crystal  symmetry  functional  calculated E_g (monolayer) [eV]  calculated energy gap of an isolated layer including spin–orbit effects [eV]
CH5NTeZn  #61  r2SCAN+rVV10  3.20  2.98
CaThBr6  Pmma  r2SCAN+rVV10  2.63  2.56